First-principles data

crystal; symmetry; system; functional; result
PbB2ZrO6; R-3; -; MACE-MPA-0 (machine-learned potential); bulk modulus K 102 GPa
Pd5TeY; P4/mmm, tetragonal; -; LDA; density of states within about 0.2 eV of the Fermi energy 0.418 states/eV per atom
I2Pb3SeTe; Cm, monoclinic; -; HSE06; calculated band-gap energy 1.80 eV
Pd7Ta; I4/mmm, tetragonal; (110)-plane biaxial strain: +1.5%; GFN1-xTB (tight binding); "energy relative to the unstrained structure 5.133 meV atom⁻¹; half-trace of the in-plane stress tensor (compression negative) 3.471 GPa"
La2NiPdPt8; P6/mmm, hexagonal; -; HSE06; density of states within about 0.4 eV of the Fermi energy 0.539 states/eV per atom
Fe2CoNi; P4/mmm; -; PBEsol; frequency of the lowest Γ-point optical mode (negative values denote imaginary frequencies) 190.4 cm-1
La2Co17; R-3m; -; PBEsol; heat of formation -0.01 eV atom⁻¹
CGe4Si; P3m1, trigonal; (0001)-plane biaxial strain: -2%; SG4; calculated band-gap energy 0.00 eV